Simulation summary

Formula & Symmetry & Case & Method & Calculated band gap [eV] & measured \\
\hline
trigonal PbTa$_2$O$_6$ & P$\bar{3}$1m, trigonal & - & HSE06@PBE & 4.0 & - \\
trigonal ordered In$_{0.5}$Al$_{0.5}$P$_{0.5}$As$_{0.5}$ & P3m1, trigonal & - & PBE+D3(BJ) & 1.2 & - \\
B2 IrGa & - & on the lattice of IrAl & DFT (PBE) & 0.0 & - \\
β-SiC & - & +2% uniaxial strain along [110], other dimensions held & DFT (PBEsol) & 1.1 & unstrained SiC (β (cubic, diamond-type), F-43m): band gap = 2.2 eV \\